First-principles data

Formula, Space group, Theory, Cell volume per atom [Å³/atom]
Fe4Al3, I4/mmm, r2SCAN+rVV10, 12.6